Simulation summary

r²SCAN + Boltzmann transport with a constant mean free path run on tetragonal CaCo2Si2 (calcium cobalt silicide) (I4/mmm), r2SCAN-relaxed structure (remark: this method missed its lab check; the bands' parts of the mean Hall coefficient nearly cancel, so unequal scattering could change even its sign) finished: ordinary R_H (B ∥ a, B → 0, 295 K) = 1.87 ×10⁻¹⁰ m³/C, ordinary Hall coefficient R_0 in the low-field limit (T = 295 K, H ∥ c, negative for electrons) = -2.92 ×10⁻¹⁰ m³/C, 295 K ordinary Hall coeff. (low field, avg. over directions, − for electrons, + for holes) = 0.273 ×10⁻¹⁰ m³/C
optB88-vdW//rev-vdW-DF2 run on C overlayer of adatoms on Si-terminated CoSi2(111), cell cross-section 1.12 nm^2 (remark: not checked against measurements; the surface itself rearranges; lies above a mixture of thinner and denser layers in rev-vdW-DF2) finished: mean energy of formation per adsorbate from CH4(g) and H2(g) at 3.6 per nm² = 2.66 eV, mean energy of formation per adsorbate from CH4(g) and H2(g) at 5.4 per nm² = 2.66 eV, mean energy of formation per adsorbate from CH4(g) and H2(g) at 8.1 per nm² = 2.55 eV
HSE06 on r²SCAN geometries run on amorphous phase of In-Ga-Zn-O with 1:3:2 cation stoichiometry, In atom (bonded to 6 O at 2.07 to 2.41 Å), quenched structure 2, no defects (remark: such values missed their lab check, which had only other elements; a learned potential made the glass) finished: ¹¹⁵In nuclear quadrupole coupling constant (C_Q) = -250 MHz
DLPNO-CCSD(T)/CBS//B3LYP-D4 plus ωB97M-V/SMD solvation with no outer waters run on binding of C3H2O4²⁻ to [Al(H2O)6]³⁺ in water to give [Al(C3H2O4)(H2O)4]⁺ and 2 H2O, ligand, in any protonation state: malonate (remark: the same calculation in ωB97M-V/SMD missed its lab check; the method's mean absolute error on like measurements is 9.5 log units) finished: log10 K_assoc at T = 25 °C = 27.0